Calculated properties

Task: estimate the DFT-HSE06 result for a (001) film of NiGaO3 (about 9 Å thick ({0001} on the underlying hexagonal axes)) (remark: doubtful: this k-mesh is coarse for a metal).
Answer: electron affinity χ 4.8 eV

Task: estimate the r²SCAN+D3(BJ) result for a sheet of TiSn2S6 [R-3] (2 layers) (remark: doubtful: the cells may differ in a second way, such as a distortion that only some of them made, so their differences needn't come from the stated change).
Answer: electron affinity χ 6.2 eV

Q: What does PBEsol+D3(BJ) give for the (001) surface of MgCaS₂ [Cmcm] (13.7 Å thick film)?
A: The electron affinity χ is 2.1 eV.

Q: What does DFT-HSE06 give for the (001) surface of zinc diarsenide [P4₃2₁2] (19.3 Å thick film)?
A: The electron affinity χ is 3.3 eV.

Task: estimate the DFT (LDA) result for the (100) surface of In₂SrI₄ [C2/m] (12.2 Å thick film).
Answer: electron affinity χ 3.4 eV

Task: estimate the DFT-HSE06 result for the neutral S vacancy (next to 1 Cr and 2 In) in a sheet of CrInS₃ (periodic cell with 20 atoms) (remark: doubtful).
Answer: electron affinity χ 5.2 eV

Task: estimate the DFT-PBEsol result for the (010) surface of ordered Sc₀.₆In₀.₂Ga₀.₂N [Imm2] (9.0 Å thick film).
Answer: electron affinity χ 3.2 eV

Q: What does r²SCAN+D3(BJ)-ATM give for the (110) surface of calcium tin oxide [Cmcm] (12.0 Å thick film)?
A: The electron affinity χ is 3.6 eV.

Q: What does SCAN+rVV10 give for the (001) surface of HgK₂Cl₄ [C2/m] (20.6 Å thick film)?
A: The electron affinity χ is 3.2 eV.

Q: What does DFT-r2SCAN give for the (100) surface of Zn3SSeTe [Imm2] (8.1 Å film)?
A: The electron affinity χ is 3.5 eV.

Q: What does r²SCAN+D3(BJ) give for the (110) surface of Na₃BrI₂ [I4/mmm] (15.7 Å thick film)?
A: The electron affinity χ is 1.8 eV.

Q: What does SCAN+rVV10 give for the (101) surface of Sc₂Sr₂BaO₆ [I4/mmm] (12.0 Å thick film)?
A: The electron affinity χ is 1.7 eV.

Task: estimate the TASK result for a 2D sheet of bismuth sulfide bromide [P2₁/m] (5-layer).
Answer: electron affinity χ 4.2 eV

Q: What does DFT-PBEsol give for the (112̄0) surface of ordered In₀.₄Al₀.₆P [R3m] (6.0 Å thick film)?
A: The electron affinity χ is 5.0 eV.

Task: estimate the MS1 result for a sheet of Zr3Ti2S10 [C2/m] (2 layers).
Answer: electron affinity χ 5.5 eV

Task: estimate the DFT-PBEsol result for the (112̄0) surface of ZrYHCl [R3m] (7.0 Å thick film).
Answer: electron affinity χ 2.9 eV